tetragonal zircon bismuth vanadate, point defect Co_Bi, 1 in every 8 substituted by r2SCAN+rVV10 => computed widest band gap in the vicinity of the Fermi level 1.077 eV, computed electronic gap between occupied and empty levels 1.077 eV
AlY4SiNO8 (P21/c), point defect C_N, 1 in every 4 substituted by PBEsol+SOC => net spin magnetisation per cell 1 μB, largest on-site spin moment 0.335 μB, largest magnitude of the atomic orbital moment μ_L 0.001 μB
SnLaMg (P63/mmc), point defect Ag_Mg, 1 in every 12 substituted by r2SCAN => ΔE_sub -0.08 eV
VPt3 (P63/mmc) by HSE06 (remark: doubtful: the run may have ended in a false, metastable or unconverged electronic or spin state) => electronic DOS in a window of about ±0.4 eV centered on the Fermi energy 0.634 states/eV per atom, electron spin polarization in an energy window around E_F 53.89 %, largest on-site spin moment 1.576 μB [measured: VPt3 (phase not stated): ordered moment = 1 μB (for V, 1.7 K, atomically ordered)]
Sn2HfS3Se3 (P3m1), point defect Te_S (site 2 of 3), 1 in every 12 substituted by HSE06+D3(BJ) => computed widest band gap in the vicinity of the Fermi level 1.301 eV, computed electronic gap between occupied and empty levels 1.301 eV
InPd8 (I4/mmm), (110) face, d_slab = 11.8 Å by BEEF-vdW => work function Φ 5.19 eV
Sn2Ag3Ni3 (Pmm2), neutral point defect Ni_Sn (site 2 of 2), cell size N_atoms = 32 by r2SCAN+rVV10 => electronic DOS in a window of about ±0.4 eV centered on the Fermi energy 0.665 states/eV per atom
Cu7Ni3 (C2/m) by r2SCAN => electronic DOS in a window of about ±0.2 eV centered on the Fermi energy 0.581 states/eV per atom
TiHf4C2N3 (Immm) by AM05 => electronic DOS in a window of about ±0.4 eV centered on the Fermi energy 0.312 states/eV per atom
red lead (Pbam), point defect B_O (4-fold site), 1 in every 16 substituted by LDA (remark: doubtful: it relaxed to a cell whose proportions differ from the given one's by over 8%) => computed widest band gap in the vicinity of the Fermi level 0.249 eV, computed electronic gap between occupied and empty levels 0.000 eV [measured: Pb3O4 (P42/mbc): band gap = 2.1 eV (n-type)]
Zn5Zr4Ca (P4/mmm), (101) face, d_slab = 13.2 Å by r2SCAN+rVV10 => electronic DOS in a window of about ±0.2 eV centered on the Fermi energy 0.728 states/eV per atom
PdAg3, (100) film, about 12 Å thick ({0001} on the underlying hexagonal axes), with Zn for the outermost Ag by r2SCAN => electronic DOS in a window of about ±0.2 eV centered on the Fermi energy 0.354 states/eV per atom